rutile TiO₂ (space group P4₂/mnm), Co(Ti), charge 0, spin 1/2, about C1 symmetry by PBEsol on HSE06 geometries (remark: a lower, rearranged state exists) => total spin-up minus spin-down population of the Co atoms 0.68 electrons, total spin-up minus spin-down population of the O atoms 0.35 electrons, total spin-up minus spin-down population of the Ti atoms -0.03 electrons
Si (space group Fd3̄m), Si-site Re at a perfect (undissociated) screw dislocation, Burgers vector 1/2⟨110⟩, line along ⟨110⟩, core structure: glide set, reconstructed with a double period, one defect per 15.4 Å of line by HSE06 on r2SCAN geometries (remark: the same calculation in r2SCAN missed its lab check) => defect–dislocation binding energy for q = -1, positive for attraction 1.11 eV, defect–dislocation binding energy for q = 0, positive for attraction 1.08 eV
In-Ga-Zn oxide (amorphous, 1:1:2 metal atomic ratio), O atom (bonded to 2 Ga and 1 Zn at 1.82 to 1.98 Å), defect-free, quenched sample 8 by LAK on r2SCAN geometries (remark: such values missed their lab check; a learned potential made the glass) => ¹⁷O quadrupole coupling C_Q (eQV_zz/h) 5.43 MHz
regular Si-O bond near the interface of SiO₂ on Si(001), 0.7 Å into the amorphous SiO2 from interface 1, total charge 0, reaction: Si-O + NH3 → Si-NH2 + H-O by r2SCAN+rVV10 (remark: one path at one site in one model; the bonds that change differ from those named; more than one step, with one saddle converged; not checked against measurements) => E_TS − E(site⁰) − E(NH₃, gas) 1.67 eV